Calculated properties

When AgBO4Si (space group No. 82) is calculated with r²SCAN (remark: without LO-TO splitting), the maximum zone-center phonon frequency (no LO-TO splitting) is 1057 cm^-1. We ran r²SCAN on GaNiTa (space group No. 216) (at 600 K) and found that its upper cut-off frequency enclosing 50% of the integrated spectral thermal conductivity κ(ω) for 100 nm grains is 92 cm^-1 and its upper cut-off frequency enclosing 90% of the integrated spectral thermal conductivity κ(ω) for 100 nm grains is 159 cm^-1. When SI2O6 (iodosyl sulfate) (space group No. 15) is calculated with r2SCAN+rVV10, the E_form is -0.7 eV per atom. When n-type conduction in H4K2Pd (space group No. 139) is calculated with HSE06 with spin–orbit coupling, the thermoelectric power at 300 K and a carrier density of 1e+18 cm⁻³ is -470 μV K⁻¹, the thermoelectric power at 300 K and a carrier density of 1e+19 cm⁻³ is -275 μV K⁻¹, the thermoelectric power at 300 K and a carrier density of 1e+20 cm⁻³ is -106 μV K⁻¹ and the thermoelectric power at 300 K and a carrier density of 1e+21 cm⁻³ is -45 μV K⁻¹. When h-yttrium indium oxide is calculated with r²SCAN, the root-mean-square displacement of Y along one axis at 0 K is 0.035 angstrom, the root-mean-square displacement of In along one axis at 0 K is 0.033 angstrom and the root-mean-square displacement of O along one axis at 0 K is 0.055 angstrom. When CrFeO3 (space group No. 148) is calculated with r2SCAN+U and HSE06, the clamped-ion dielectric permittivity ε(∞) is 5.79, the ε_ion is 9.66, the optical index n is 2.41, the double refraction is 0.056, the normal-incidence reflectance below the band gap is 0.170 and the αel is 7.30 Å³ per formula unit. When B2CoMo2 (space group No. 71) is calculated with r²SCAN, the u_rms(Mo) along a at 298 K is 0.047 angstrom, the b-axis RMS displacement of Mo at 298 K is 0.047 angstrom, the Mo c-axis RMS displacement at 298 K is 0.045 angstrom, the u_rms(Co) along a at 298 K is 0.059 angstrom, the b-axis RMS displacement of Co at 298 K is 0.048 angstrom and the Co c-axis RMS displacement at 298 K is 0.052 angstrom. We ran r²SCAN on TmCuW2O8 (space group P2/c) (at 300 K) and found that its upper cut-off frequency enclosing 50% of the integrated spectral thermal conductivity κ(ω) for 100 nm grains is 59 cm^-1 and its upper cut-off frequency enclosing 90% of the integrated spectral thermal conductivity κ(ω) for 100 nm grains is 357 cm^-1. We ran r²SCAN on O6PtSr4 (space group No. 167) and found that its average linear thermal expansivity at T = 300 K is 11.9 ppm/K, its mean αL (300–1000 K) is 13.0 ppm/K, its coefficient of thermal expansion at 300 K in the full quasiharmonic approximation is 12.6 ppm/K, its Grüneisen parameter γ at 300 K is 1.55, its thermal pressure coefficient at 300 K is 3.6 MPa/K and its zero-point lattice expansion ΔV/V is 0.70 % of volume. When Au2SnS3 (space group Cmc21) is calculated with HSE06 with spin–orbit coupling, the undoped Seebeck coefficient at 900 K is -169 μV K⁻¹. When hole transport in AgAuBaGeSe4 (space group No. 5) is calculated with r2SCAN with spin–orbit coupling (remark: The undoped crystal's own electrons and holes change the coefficient by 10 μV/K or more up to 10¹⁸ per cm³ at 600 K and up to 10¹⁹ at 900 K, and the second set's often at heavier doping and lower temperature too. Those values hang on the gap, and on giving electrons and holes the same relaxation time. r2SCAN usually makes a gap too narrow. HSE06 gives these bands a gap of 0.81 eV), the thermoelectric power at 900 K and a carrier density of 1e+18 cm⁻³ is 77 μV K⁻¹, the thermoelectric power at 900 K and a carrier density of 1e+19 cm⁻³ is 247 μV K⁻¹ and the thermoelectric power at 900 K and a carrier density of 1e+20 cm⁻³ is 151 μV K⁻¹. When n-type conduction in AsP3Si2Zn2 (space group No. 5) is calculated with r2SCAN with spin–orbit coupling, the peak thermoelectric power factor per relaxation time at 300 K is 10 ×10¹⁰ W/(m K² s), the peak thermoelectric power factor per relaxation time at 600 K is 27 ×10¹⁰ W/(m K² s) and the peak thermoelectric power factor per relaxation time at 900 K is 52 ×10¹⁰ W/(m K² s).